Computed values

## amorphous TiO2 with 4.1 OH/nm², TiCl4 adsorbed on a full inhibitor layer of butanethiol (bound by BuSH + OH* → C4H9S* + H2O; 2.7 per nm²), 1.46 nm² surface unit cell
transition-state theory on rev-vdW-DF2//r²SCAN+rVV10 results
remark: not checked against measurements; one patch of a glass that a learned potential made; with estimated vibrations
Arrhenius parameter Ea of molecular desorption at 250 °C: 1.32 eV
log10 of the molecular desorption rate constant in s⁻¹ at 150 °C: 1.4
log10 of the molecular desorption rate constant in s⁻¹ at 250 °C: 4.5
log10 of the molecular desorption rate constant in s⁻¹ at 350 °C: 6.5

## amorphous Si3N4 with 4.3 NH2 and 4.3 NH per nm², dichlorobis(cyclopentadienyl)hafnium adsorbed on a full inhibitor layer of acetylacetone (enol) (bound by Hacac + NH2* → C5H7O2* + NH3; 3.4 per nm²), less one molecule per cell,, 1.16 nm² cell
transition-state theory on rev-vdW-DF2//r²SCAN+rVV10 results
remark: not checked against measurements; one patch of a glass that a learned potential made; the slab has a lower form; with estimated vibrations
Arrhenius parameter Ea of molecular desorption at 250 °C: 0.80 eV
log10 of the molecular desorption rate constant in s⁻¹ at 150 °C: 8.1
log10 of the molecular desorption rate constant in s⁻¹ at 250 °C: 9.9
log10 of the molecular desorption rate constant in s⁻¹ at 350 °C: 11.2

## dried non-crystalline SiO2 featuring exposed, strained Si sites and free OH groups at an areal density of 1.4 nm⁻², PH3 adsorbed, 1.45 nm² surface unit cell
transition-state theory on HSE06-D3(BJ)//r²SCAN+rVV10 results
remark: not checked against measurements; one patch of a glass that a learned potential made; the slab has a lower form
Arrhenius parameter Ea of molecular desorption at 250 °C: 0.58 eV
log10 of the molecular desorption rate constant in s⁻¹ at 150 °C: 8.6
log10 of the molecular desorption rate constant in s⁻¹ at 250 °C: 9.9
log10 of the molecular desorption rate constant in s⁻¹ at 350 °C: 10.8
log10 of the molecular desorption rate constant in s⁻¹ at 450 °C: 11.5

## bare W(110), (cyclopentadienyl)tris(dimethylamido)hafnium adsorbed on a full inhibitor layer of trichloro(propyl)silane (bound by Si(nPr)Cl3 → SiC3H7* + 3 Cl*; 1.3 per nm²), less one molecule per cell,, 1.48 nm² cell
transition-state theory on rev-vdW-DF2//r²SCAN+rVV10 results
remark: not checked against measurements; the inhibitors move aside, over an unknown barrier; with estimated vibrations
Arrhenius parameter Ea of molecular desorption at 250 °C: 2.80 eV
log10 of the molecular desorption rate constant in s⁻¹ at 150 °C: -9.4
log10 of the molecular desorption rate constant in s⁻¹ at 250 °C: -3.0
log10 of the molecular desorption rate constant in s⁻¹ at 350 °C: 1.3

## amorphous Al2O3 with 7.2 OH/nm², MoF6 adsorbed on a full inhibitor layer of bis(dimethylamino)dimethylsilane (bound by SiMe2(NMe2)2 + H* → SiC4H12N* + C2H7N; 1.8 per nm²), less one molecule per cell,, 1.11 nm² surface unit cell
transition-state theory on rev-vdW-DF2//r²SCAN+rVV10 results
remark: not checked against measurements; one patch of a glass that a learned potential made; the slab has a lower form; with estimated vibrations
Arrhenius parameter Ea of molecular desorption at 400 °C: 0.80 eV
log10 of the molecular desorption rate constant in s⁻¹ at 250 °C: 10.3
log10 of the molecular desorption rate constant in s⁻¹ at 400 °C: 12.0
log10 of the molecular desorption rate constant in s⁻¹ at 550 °C: 13.1

## clean Ru(0001), HfCl4 adsorbed on a full inhibitor layer of acetylacetone (enol) (bound by Hacac → C5H7O2* + ½ H2; 2.5 per nm²), 1.57 nm² surface unit cell
transition-state theory on optB88-vdW//r²SCAN+rVV10 results
remark: not checked against measurements; with estimated vibrations
Arrhenius parameter Ea of molecular desorption at 250 °C: 1.20 eV
log10 of the molecular desorption rate constant in s⁻¹ at 150 °C: 3.3
log10 of the molecular desorption rate constant in s⁻¹ at 250 °C: 6.0
log10 of the molecular desorption rate constant in s⁻¹ at 350 °C: 7.9

## clean Mo(110), bis(cyclopentadienyl)dihydridomolybdenum adsorbed, 1.12 nm² surface unit cell
transition-state theory on r²SCAN+rVV10 results
remark: the adsorbed molecule has a nearly broken bond
Arrhenius parameter Ea of molecular desorption at 250 °C: 3.70 eV
log10 of the attempt frequency for molecular desorption in s⁻¹ at 250 °C: 18.3
log10 of the molecular desorption rate constant in s⁻¹ at 150 °C: -25.8
log10 of the molecular desorption rate constant in s⁻¹ at 250 °C: -17.3
log10 of the molecular desorption rate constant in s⁻¹ at 350 °C: -11.6
log10 of the molecular desorption rate constant in s⁻¹ at 450 °C: -7.6

## bare TiN(100), MoF6 adsorbed on a full inhibitor layer of butanethiol (bound by BuSH → C4H9S* + ½ H2; 5.6 per nm²), less one molecule per cell,, 1.78 nm² cell
transition-state theory on optB88-vdW//r²SCAN+rVV10 results
remark: not checked against measurements; it binds more strongly between the inhibitors; the adsorbed precursor is ionized, so this holds only at about one per cell; the reference layer relaxed to a lower form; with estimated vibrations
Arrhenius parameter Ea of molecular desorption at 400 °C: 0.98 eV
log10 of the molecular desorption rate constant in s⁻¹ at 250 °C: 5.9
log10 of the molecular desorption rate constant in s⁻¹ at 400 °C: 8.0
log10 of the molecular desorption rate constant in s⁻¹ at 550 °C: 9.3

## amorphous HfO2 with 6.7 OH/nm², bis(ethylcyclopentadienyl)ruthenium adsorbed on a full inhibitor layer of bis(dimethylamino)dimethylsilane (bound by SiMe2(NMe2)2 + H* → SiC4H12N* + C2H7N; 1.7 per nm²), 1.19 nm² surface unit cell
transition-state theory on HSE06-D3(BJ)//r²SCAN+rVV10 results
remark: not checked against measurements; one patch of a glass that a learned potential made; with estimated vibrations
Arrhenius parameter Ea of molecular desorption at 250 °C: 0.79 eV
log10 of the molecular desorption rate constant in s⁻¹ at 150 °C: 8.9
log10 of the molecular desorption rate constant in s⁻¹ at 250 °C: 10.7
log10 of the molecular desorption rate constant in s⁻¹ at 350 °C: 11.9